{"formula": "NbW4Mo5 intermetallic", "sg": "#123", "xc": "r2SCAN", "density of states within about 0.2 eV of the Fermi energy [states/eV per atom]": 0.542}
{"formula": "BaN6", "sg": "P21/m", "case": "Sr substituting for Ba, 1 in 4", "xc": "r2SCAN+D4", "remark": "doubtful: it includes the strain energy of another functional's geometry", "energy of substitution [eV]": 0.20}
{"formula": "Ga2AlNAs2", "sg": "Cm", "case": "(010) surface, 3.7 Å film", "xc": "vdW-DF", "electron affinity [eV]": 3.33}
{"formula": "KNaTeBr6", "sg": "#149", "xc": "HISS", "CBM effective mass [m_0]": 1.33}
{"formula": "CaMgAgAu4 intermetallic", "sg": "#119", "xc": "HSE12s", "calculated band gap [eV]": 0.00}
{"formula": "barium molybdenum telluride (BaMo3Te3)", "sg": "#176", "xc": "HSE06", "elastic constant C33 [GPa]": 182.4, "elastic constant C44 [GPa]": 38.51, "Poisson's ratio from the Hill-averaged bulk and shear moduli": 0.246, "longitudinal acoustic velocity (polycrystalline average) [km s⁻¹]": 3.548, "isotropic aggregate VS [km s⁻¹]": 2.060, "Debye temperature from elastic wave velocities [K]": 229.4}
{"formula": "Zn5S2SeTe2", "sg": "#8", "xc": "r2SCAN+rVV10", "calculated band gap [eV]": 1.55}
{"formula": "Ni8PtSi3", "sg": "P1", "case": "close pair", "xc": "r2SCAN+SOC", "density of states within about 0.4 eV of the Fermi energy [states/eV per atom]": 0.683}
{"formula": "CoPdNi2 intermetallic", "sg": "#156", "case": "(11-20) surface, 3.9 Å thick film", "xc": "EAM (force field)", "E_surf [J m-2]": 1.94}
{"formula": "AgHg2GaSe3S", "sg": "#8", "xc": "HSE06", "CBM effective mass [m_0]": 0.07}
{"formula": "wolframite-type scandium tantalate", "xc": "HSE06", "closest atom–atom distance [angstrom]": 1.889}
{"formula": "sodium lanthanum lutetium arsenide (Na6LaLuAs4)", "sg": "#12", "xc": "PBEsol+D3(BJ)", "hole effective mass (harmonic mean over directions) [m_0]": 0.513}
{"formula": "ordered Sn0.125Si0.875C", "sg": "#42", "case": "In on the Si site (In_Si) (site 1 of 3), 1 of 14 replaced", "xc": "LDA", "remark": "doubtful", "total magnetization of the cell [μ_B]": 0.002, "largest local magnetic moment (spin contribution) [μ_B]": 0.000}
{"formula": "yttrium gallium iodide (YGaI4)", "sg": "#12", "case": "neutral I vacancy (V_I) (next to 2 Ga and 1 Y), calculated in a cell of 36 atoms", "xc": "N12", "calculated maximum gap around the Fermi energy [eV]": 1.433, "calculated highest occupied to lowest unoccupied eigenvalue gap [eV]": 0.000}
{"formula": "HfPo", "sg": "#194", "case": "(11-20) surface, 5.6 Å thick film", "xc": "r2SCAN+SOC", "remark": "doubtful: it includes the strain energy of another functional's geometry", "E_surf [J m-2]": 0.59}
{"formula": "stannite CuZn2InS4", "case": "(100) surface, 10.8 Å thick film", "xc": "HLE16", "calculated minimum direct energy gap [eV]": 2.262}